Simulation summary

Calculations on beta-NaGaO₂ with r2SCAN with spin–orbit coupling yield a SOC-induced valence-band spin splitting of 0.00 meV and a CB spin splitting of 0.00 meV. With r²SCAN, we obtain for YRuGeSi in P2₁/m, no. 11 (remark: metallic, and in good metals electrons carry most of the heat) a K/G of 2.26, a compressional wave velocity of 5.57 km/s, a shear-wave speed cs of 2.94 km/s, a mean sound speed of 3.28 km/s, a characteristic Debye temperature Θ of 371 K and a minimal lattice thermal conductivity (k_min) of 0.92 W m⁻¹ K⁻¹. Calculations on Sc₇Pt₂Se₂ in Imm2, no. 44 with r²SCAN yield a stiffness coefficient c44 of 34.8 GPa, a stiffness coefficient c55 of 50.4 GPa and a stiffness coefficient c66 of 60.2 GPa. With r2SCAN+rVV10, we obtain for Ba₂Sr₃CaTe₆ in C2/m, no. 12 a hole eff. mass (6° from bc-plane normal) of 0.65 m_0, a mh* along b of 0.68 m_0 and a m* of holes at 6° from the c-axis of 0.70 m_0. With r2SCAN+rVV10, we obtain for Fr₂PuSe₃ in C2/m, no. 12 a mean Bader atomic volume of francium of 43.3 Å3, a mean Bader atomic volume of plutonium of 21.2 Å3 and a mean Bader atomic volume of selenium of 38.8 Å3. With r²SCAN, we obtain for Ca₃YAs₃ in P2₁3, no. 198 a ⟨q_Bader⟩(Ca) of 1.39 e, a ⟨q_Bader⟩(Y) of 1.76 e and a ⟨q_Bader⟩(As) of -1.98 e. With HSE06, we obtain for MgVSiO₅ in Cc, no. 9 a computed minimum vertical gap between the valence and conduction bands of 2.93 eV. Calculations on Ba₂Pd₂Ge in Fdd2, no. 43 with r²SCAN yield a modulus of the palladium nuclear quadrupole coupling e²Qq/h of 228 MHz, a highest pure quadrupole resonance frequency of palladium of 63.8 MHz, a principal component of the electric field gradient at the germanium site of -3.57 ×10²¹ V/m², an EFG asymmetry parameter η at the Ge site of 0.01, a modulus of the germanium nuclear quadrupole coupling e²Qq/h of 16.9 MHz and a highest pure quadrupole resonance frequency of germanium of 2.82 MHz.